DFT results

SiHCl3 adsorbed on Si(111), with one CH3 on each top Si atom, coverage 0.87 per nm², intact by rev-vdW-DF2//r2SCAN+rVV10 (remark: not checked against measurements) → E<sub>ads</sub> (negative for stable adsorption) -0.28 eV
OH-covered Ru/Si-terminated RuSi(110) in the CsCl structure, 0.97 nm² cell by RPBE//rev-vdW-DF2 (remark: not checked against measurements) → average formation energy per adsorbed species at 1.0 per square nanometre, relative to H<sub>2</sub>O and H<sub>2</sub> in the gas phase -0.14 eV, average formation energy per adsorbed species at 4.1 per square nanometre, relative to H<sub>2</sub>O and H<sub>2</sub> in the gas phase -0.14 eV, average formation energy per adsorbed species at 6.2 per square nanometre, relative to H<sub>2</sub>O and H<sub>2</sub> in the gas phase -0.10 eV, average formation energy per adsorbed species at 8.2 per square nanometre, relative to H<sub>2</sub>O and H<sub>2</sub> in the gas phase -0.11 eV, average formation energy per adsorbed species at 10.3 per square nanometre, relative to H<sub>2</sub>O and H<sub>2</sub> in the gas phase 0.02 eV
Si-Si bond cleavage in SiF<sub>3</sub>-SiH<sub>3</sub> (a cluster model of silicon) by F⁻ in aqueous solution, 3 further explicit waters, etchant at 1 mol/L, associative path by ωB97M-V/SMD//B3LYP-D4 (remark: this method missed its lab check) → ΔE<sub>elec</sub> of the reactant complex vs. separated reactants -27.7 kJ/mol, electronic energy change from the separated reactants to the first intermediate (adduct) -92.0 kJ/mol, ΔE<sub>el</sub>(TS2, Si–O formation) vs. separated reactants -79.3 kJ/mol, relative electronic energy of the second intermediate (adduct, separated reactants set to zero) -89.7 kJ/mol, electronic energy of the third transition state relative to the separated reactants (Si-Si breaks and 2 H transfers) -16.5 kJ/mol, electronic energy ΔE of the product complex referenced to the free reactants -204.5 kJ/mol
V_N near the Si<sub>3</sub>N<sub>4</sub>/GaN interface on the polar faces of GaN, 5.3 Å into the amorphous Si3N4 from interface 2, the N face, (000-1), of GaN against Si3N4, at a site bonded to 3 Si, Fermi level at the VBM of GaN, against N2 molecules by HSE06 hybrid DFT (remark: one site in one model; includes a wider rearrangement of the stack; not converged with the cell's size; not checked against measurements) → ΔE<sub>f</sub>, charge state +3 -2.37 eV
HfCl<sub>4</sub> on θ = 0.5 ML O (threefold hollows, 2×1) on W(110), coverage 0.88 per nm², reacted: split into HfCl3 (on O and W) and Cl (on W), 1 Hf-Cl bond opened by vdW-DF2 (remark: not checked against measurements; other products may be lower) → reactive adsorption energy from the gas (negative if exothermic) -1.27 eV
one S atom filling a single Al vacancy in the top atomic layer of the Al-terminated (110) facet of Al<sub>3</sub>Ti by rev-vdW-DF2 (remark: this method missed its lab check on pure metals) → substitution energy of S for Al (S referenced to gas-phase H<sub>2</sub>S minus H<sub>2</sub>, Al to solid Al) -1.22 eV
InLi<sub>2</sub> [Cmcm, no. 63], r2SCAN structure, axes c < a < b by DFT (PBEsol) → average Fermi velocity 8.86 ×10⁵ m/s
clean (001) face of TiSi<sub>2</sub> in the C54 structure, C atom (in C4H10Ga; bonded to 2 H, C and Ga, and to Ti of the surface) of reacted GaEt3 (split into C4H10Ga (on Si and Ti) and C2H5 (on Si and Ti)), coverage 0.64 per nm² by r2SCAN on r2SCAN+rVV10 geometries (remark: the thin slab distorts; the surface is metastable, as it has a lower form; other products may be lower) → ground-state partial charge on C from Bader analysis -0.35 e, final-state Bader charge of C, including the core-hole charge -1.17 e, increase in the adsorbate's Bader electron population with the core hole (an overestimate of the charge transfer) 0.61
rutile TiO2 with 2 Al for Ti and 1 O vacancy in 8 formula units, lowest arrangement found, (110) film strained 50% of the way to the lattice of MoO2, space group Cm, the ideal rutile cell's axes a ≤ b by PBEsol on r2SCAN+rVV10 geometries (remark: not checked against measurements) → mean Al Born charge Z* parallel to a 3.41 e, mean Born effective charge Z*<sub>bb</sub> of Al 3.41 e, site-averaged BEC of Al along c 3.53 e, mean Ti Born charge Z* parallel to a 5.15 e, mean Born effective charge Z*<sub>bb</sub> of Ti 5.15 e, site-averaged BEC of Ti along c 6.51 e
GeH4 adsorbed on bare AlN(10-10), coverage 1.08 per nm², intact by RPBE-D3//r2SCAN+rVV10 (remark: not checked against measurements; at best metastable, as a reacted form is lower in r2SCAN+rVV10) → E<sub>ads</sub> (negative for stable adsorption) -0.54 eV
a-InGaZnO (In:Ga:Zn = 5:1:3) with one O atom replaced by F, at an O site originally bonded to Zn at 2.10 Å, In at 2.10 Å, In at 2.12 Å, In at 2.33 Å by DD-PBE0 (remark: a learned potential made the glass; not checked against measurements; one site in one model) → energy of reaction of ½F<sub>2</sub> with the oxygen vacancy of charge 0 to give a filled site of charge +1 (Fermi level at the bottom of the conduction band, negative if energetically favourable) -4.02 eV, energy of reaction of ½F<sub>2</sub> with the oxygen vacancy of charge +2 to give a filled site of charge +1 (Fermi level at the bottom of the conduction band, negative if energetically favourable) -4.25 eV
gas-phase dissociative ionization e⁻ + Zr(SiH3)(OMe)3 → Zr(SiH3)(OMe)2 + OCH3⁺ (rearranged) + 2 e⁻ by PBE0-D3(BJ)//ωB97X-D3(BJ) (remark: not checked against measurements) → minimum energy thermochemically required for the reaction at 0 K 12.32 eV
RhLaAs [I4<sub>1</sub>md, no. 109], r2SCAN structure by r2SCAN + SOC + Boltzmann transport with a constant relaxation time (remark: the same calculation in r2SCAN missed its lab check on Hall coefficients for a constant mean free path; a component's sign depends on the scattering that is assumed) → ordinary Hall coefficient R<sub>0</sub> at 295 K in a weak field parallel to a (negative for electron-like carriers) 3.62 ×10⁻¹⁰ m³/C, low-field ordinary R<sub>H</sub> (295 K, H ∥ c) -0.812 ×10⁻¹⁰ m³/C, ordinary Hall coefficient R<sub>0</sub> in the weak-field limit at 295 K, averaged over directions (negative for electron-like carriers) 2.14 ×10⁻¹⁰ m³/C
gas-phase reaction Mo(acac)3 → Mo(acac)2 + acac, acac: acetylacetonato by PBE0-D3(BJ) (remark: not checked against measurements) → ΔH<sub>diss</sub>(298 K) of the bond 383.9 kJ/mol, reaction entropy at a temperature of 298 K and a pressure of 1 bar 223 J/(mol K)
bare RuAl(110), C atom (in CH3; bonded to 3 H, and to 2 Ru and Al of the surface) of reacted SiMe3(OMe) (split into C3H9OSi (on Al and Ru) and CH3 (on Al and Ru)), coverage 1.00 per nm² by r2SCAN+rVV10 (remark: other products may be lower) → d<sub>min</sub>(C–H) 1.10 Å, d<sub>max</sub>(C–H) 1.13 Å, d<sub>min</sub>(C_ads–Ru_surf) 2.27 Å, C-Ru bond length to surface (max) 2.29 Å, d(C–Al_surf) 2.28 Å, height z (z = 0 at the top heavy atom of the adsorbate-free surface) 1.7 Å
amorphous InGaZnO<sub>4</sub> cooled from the melt at 270 K/ps, Ga atom (bonded to 5 O; to 4 O without the defect; 3.33 Å from the defect) at an O vacancy (charge +2; the missing O was bonded to 1 Ga and 2 Zn; nearest metals Zn at 2.2 Å, Zn at 2.4 Å, Ga at 2.5 Å, Ga at 2.7 Å and Ga at 2.7 Å) by r2SCAN meta-GGA (remark: such values missed their lab check; a learned potential made the glass; includes a lasting rearrangement of the glass) → C_Q (e²qQ/h) of ⁷¹Ga 27.7 MHz, quadrupole asymmetry parameter η 0.77
bare Cu(111), C atom (bonded to O and 2 C) of intact adsorbed acetone, coverage 1.14 per nm² by r2SCAN on r2SCAN+rVV10 geometries → ground-state partial charge on C from Bader analysis 0.93 e, final-state Bader charge of C, including the core-hole charge -0.21 e, increase in the adsorbate's Bader electron population with the core hole (an overestimate of the charge transfer) 1.07
polar orthorhombic (Pca21) ZrO2 with Ba on 6.25% of the cation sites and W on 6.25% of the cation sites, stress-free, one quasi-random Zr28Ba2W2O64 cell, single domain, axis 1 the long one and 3 along the polarization as counted from fluorite by r2SCAN meta-GGA (remark: not checked against measurements; the polar phase is strongly distorted; uncertain, as one strain is very soft; functionals disagree widely) → 33 component of the piezoelectric strain tensor d -17.4 pm/V
clean Al(111) surface, Si atom (bonded to 2 H and 2 Cl, and to Al of the surface) of intact adsorbed SiH2Cl2, coverage 0.91 per nm² by r2SCAN on r2SCAN+rVV10 geometries (remark: partly dissociated, with a bond stretched by over 18%; at best metastable, as a reacted form is lower) → ground-state partial charge on Si from Bader analysis 1.32 e, final-state Bader charge of Si, including the core-hole charge 0.80 e, increase in the adsorbate's Bader electron population with the core hole (an overestimate of the charge transfer) 0.60
Σ57 (871)[-111] symmetric tilt grain boundary in fcc Ir by LAK + Landauer transport (remark: the same calculation in r2SCAN missed its lab check) → RA product 0.380 fΩ m², electron reflection coefficient R (mean) 43.0 %, Landauer conductance per unit area 1.131 ×10¹⁵ S/m²
amorphous ternary oxide containing indium and gallium in a mole ratio of 1 to 2, O atom (neighbours Ga at 1.82 Å (which has 4 O), Ga at 1.88 Å (4 O), In at 2.15 Å (4 O); 2.83 Å from the defect) at an O vacancy (charge +1; the missing O was bonded to 1 In and 3 Ga; nearest metals Ga at 2.1 Å, In at 2.1 Å, Ga at 2.2 Å, Ga at 2.4 Å and Ga at 3.2 Å) by LAK on r2SCAN geometries (remark: not checked against measurements; a learned potential made the glass; it may ionize in a larger cell; this form is never the stable one in HSE06) → Fermi contact coupling A<sub>iso</sub> of ¹⁷O -102 MHz, principal value of A(¹⁷O) with the smallest magnitude -92.0 MHz, intermediate-magnitude principal component of the oxygen-17 hyperfine interaction -93.0 MHz, largest-magnitude principal value of the ¹⁷O hyperfine tensor -120 MHz
gaseous TaCl(NH2)⁻, triplet, anion of: amidochlorotantalum by PBE0-D3(BJ)//ωB97X-D3(BJ) (remark: the singlet is spin-contaminated, so the true gap is probably about twice this; a ground state's spin is unsure) → electronic energy difference (singlet minus triplet) 0.23 eV
gas-phase reaction Zr(CH3O)(MeCp)2(CH3) → Zr(cyclo[C(CH2)CHCHCHCH])(MeCp)(CH3) + CH3OH by PBE0-D3(BJ) → ν‡ (magnitude of the imaginary frequency) 1153 cm⁻¹, breaking C-H bond distance at the TS 1.515 Å, breaking Zr-O bond distance at the TS 2.241 Å, oxygen-hydrogen distance in the activated complex (bond being formed) 1.155 Å
free-standing ZrO<sub>2</sub> slab (parent phase: polar orthorhombic Pca21, orientation: (010), cation layers: 6), polar axis c, at +1.5% biaxial strain, bare by LDA on r2SCAN+rVV10 geometries (remark: not checked against measurements; it may have no barrier to the lower form; only metastable) → surface formation energy (mean of both faces, relative to the equally strained crystal) 1.84 J m-2, energy difference ΔE relative to the undeformed monoclinic (P21/c) bulk crystal 610.0 meV per cation, magnitude of the vacuum potential step across the slab 0.00 eV
amorphous In-Ga-Zn oxide (In:Ga:Zn = 1:2:1), O atom (bonded to 2 In and 1 Ga; to 1 In and 2 Ga without the defect; 2.29 Å from the defect) at an O vacancy holding one H (charge +1; as H on metal; the missing O was bonded to 1 In and 2 Ga; nearest metals Ga at 1.8 Å, In at 1.9 Å, Ga at 2.2 Å, Ga at 3.6 Å and Ga at 3.7 Å) by LAK on r2SCAN geometries (remark: such values missed their lab check; a learned potential made the glass; includes a lasting rearrangement of the glass) → ¹⁷O NMR quadrupolar coupling parameter C_Q 4.86 MHz
Pt<sub>2</sub>LuSi<sub>2</sub> [I4/mmm, no. 139], r2SCAN structure by DFT (PBEsol) → ballistic-limit conductance per cross-sectional area, current crossing the (001) plane 0.726 ×10¹⁵ S/m², ballistic-limit conductance per cross-sectional area, current crossing the (100) plane 0.625 ×10¹⁵ S/m², ballistic-limit conductance per cross-sectional area, current crossing the (110) plane 0.617 ×10¹⁵ S/m², ballistic-limit conductance per cross-sectional area, current crossing the (101) plane 0.658 ×10¹⁵ S/m², ballistic-limit conductance per cross-sectional area, current crossing the (111) plane 0.636 ×10¹⁵ S/m²
cassiterite (tin dioxide), titanium on the tin site, charge +1, spin 1/2, about C2v symmetry, nucleus: O with 1 Ti at 1.97 Å and 2 Sn at 2.09 Å, 2.79 Å from the atom with the most spin, mean of 4 alike by HSE06 hybrid DFT → p-orbital spin population in the atom's PAW sphere 0.021 electrons
gaseous NiH(dmap), name: (1-dimethylamino-2-propoxo)hydridonickel by ωB97M-V//ωB97X-D3(BJ) (remark: spin-contaminated) → cation relaxation energy (E<sub>relaxed</sub> − E<sub>neutral</sub> geometry) -0.59 eV
splitting of surface-bound MoO(NH)Cl<sub>2</sub> into surface-bound MoONCl<sub>2</sub> and one hydrogen adatom on the (001) face of beta-Mo<sub>2</sub>N terminated by molybdenum and nitrogen by RPBE//rev-vdW-DF2 → intrinsic activation energy of the surface step, from the adsorbed reactant 1.21 eV
polar orthorhombic (Pca21) ZrO<sub>2</sub> with Ge on 6.25% of the cation sites, (001) film at 0% biaxial strain, one quasi-random Zr30Ge2O64 cell, uniform polarization reversal through the tetragonal structure by HSE06 on r2SCAN+rVV10 geometries (remark: not checked against measurements) → polarization reversal barrier 18.6 meV per formula unit
In-Ga-Zn oxide (amorphous, 5:1:6 metal atomic ratio), O atom (neighbours Zn at 1.91 Å (which has 3 O), Zn at 1.97 Å (4 O), Zn at 2.03 Å (4 O), Zn at 2.07 Å (4 O); 2.57 Å from the defect) at an O vacancy holding one H (charge -1; as H on metal; the missing O was bonded to 1 In, 1 Ga and 2 Zn; nearest metals Zn at 2.0 Å, In at 2.1 Å, Zn at 2.3 Å, Ga at 2.4 Å and Zn at 2.9 Å) by LAK on r2SCAN geometries (remark: such values missed their lab check; a learned potential made the glass; it may ionize in a larger cell; metals trap two of the electrons, and in HSE06 such forms are almost never as stable as charge +1; the sign means little, as η is near 1) → ¹⁷O NMR quadrupolar coupling parameter C_Q 1.48 MHz, quadrupole asymmetry parameter η 0.96
nitrided SiO<sub>2</sub> layer on the basal faces of 4H-SiC, Si atom (bonded to 2 O at 1.65 to 1.67 Å, 1 N at 1.77 Å and 1 Si at 2.32 Å; 1.5 Å from the defect's centre; 2.4 Å into the amorphous SiO2 from the interface at the Si face (0001) of 4H-SiC) at an O vacancy (charge 0; 3.0 Å into the amorphous SiO2 from the interface at the Si face (0001) of 4H-SiC) in a stack by HSE06 ΔSCF (remark: atoms' shifts narrowly missed their lab check; one small model of the interface; the frozen core made Si's shifts 12% too large in test molecules; includes this model's interface dipole) → Si 2p CLS vs. the mean BE inside defect-free 4H-SiC 1.24 eV